First-principles data

ωB97M-V//ωB97X-D3(BJ) run on gaseous AlCl2(SMe), name: dichloro(methanethiolato)aluminium finished: S 3p character of the orbital vacated on vertical ionization = 85 %, H 1s character of the orbital vacated on vertical ionization = 5 %, Al 3p character of the orbital vacated on vertical ionization = 4 %, √⟨r²⟩ of the orbital emptied upon vertical ionization = 1.5 angstrom
r2SCAN on r2SCAN+rVV10 geometries run on clean Rh(111), reacted Ta(NMe2)5 (split into C8H24N4Ta (on Rh) and C2H6N (on Rh)), coverage 1.01 per nm² (remark: other products may be lower) finished: electron work function (EWF) with adsorbate = 3.16 eV
r2SCAN-D4//ωB97X-D3(BJ) run on gas-phase dissociative electron attachment e⁻ + AlCl2(NHtBu) → AlCl2⁻ + NHtBu (remark: not checked against measurements) finished: Eth (thermochemical, 0 K) = 1.92 eV
PBEsol run on hydroxylated m-HfO2(-111) with 2.3 terminal and 2.3 bridging OH groups per nm², band of the antisymmetric Hf-O stretch of O bonded to three Hf (mixed with the skeletal bend at Hf bonded to Cl and six O; one mode per cell) at the reacting site after the step O-H* + HfCl4 → O-HfCl3* + HCl, 1.3 nm² cell (remark: not checked against measurements; the product may have lower forms) finished: per-cell infrared absorption intensity for light polarized normal to the surface = 80 km/mol